Computed values

strontium ferrate(IV) (SrFeO3) (R-3m); r²SCAN+U; mass per unit volume: 5.29 g/cm³; energy relative to competing phases: 41 meV atom⁻¹; DOS at EF: 0.09 per eV per atom; vs observed: SrFeO3 (perovskite, Pm-3m): density = 5.488 g/cm³ (from unit-cell volume)
potassium trifluoroberyllate (KBeF3) (P2_12_12_1); DFT-PBE; formation energy from the elements: -3.1 eV per atom
sodium manganese(III) oxide (NaMnO2) (I4_1/amd); hybrid DFT (HSE06); formation energy from the elements: -1.9 eV per atom
LiNb2S4 (P-3m1); DFT (r2SCAN); volume: 18 Å3/atom
rubidium ruthenium oxide (Rb3Ru2O8) (R-3m), double counting: following, kelvin: 600; PBEsol+DMFT at 600 K, paramagnetic; DMFT spectral gap in the paramagnetic state: 0.0 eV; largest long-lived local moment along one axis in paramagnetic DMFT: 0.9 Bohr magnetons; largest instantaneous local magnetic moment along one axis from DMFT: 1.82 Bohr magnetons
La2InGa2 intermetallic (Cmmm); DFT (r2SCAN); mass per unit volume: 6.66 g/cm³; energy relative to competing phases: 16 meV atom⁻¹; cohesive energy of the solid: 3.92 eV per atom; DOS at EF: 0.53 per eV per atom
ScSbSe3 (Pnma); r²SCAN+rVV10; mass per unit volume: 5.11 g/cm³; energy relative to competing phases: 5 meV atom⁻¹; cohesive energy of the solid: 4.15 eV per atom
Y3Au3Bi4 intermetallic (I-43d); hybrid DFT (HSE06); calculated band-gap energy: 0.7 eV
UPtGe (P63/mmc); DFT (r2SCAN); magnetic moment: 0.0 μB/atom
nickel titanium sulfide (Ni2TiS4) (C2/m); DFT (r2SCAN); formation energy from the elements: -0.9 eV per atom
RhBC3N3 (C2/m), no spin; DFT (r2SCAN); formation energy from the elements: 0.2 eV per atom
strontium hexafluoroplumbate(IV) (SrPbF6) (R-3); hybrid DFT (HSE06); calculated minimum direct energy gap: 5.87 eV
strontium nickel silicide (SrNi2Si) (Pmmn); DFT-PBE; magnetic moment: 0.0 μB/atom
cesium chromium tin chloride (Cs2CrSnCl6) (I4/mmm); hybrid DFT (HSE06); calculated minimum direct energy gap: 2.07 eV; mass per unit volume: 3.49 g/cm³
manganese diiodide (MnI2) (Pnnm); r²SCAN+U+rVV10; energy by which the lowest altermagnetic ordering is favored over its best non-AM competitor: 8.6 meV per magnetic atom
cesium silver copper oxide (Cs2AgCuO2) (Imm2); DFT (r2SCAN); mass per unit volume: 5.04 g/cm³; cohesive energy of the solid: 3.27 eV per atom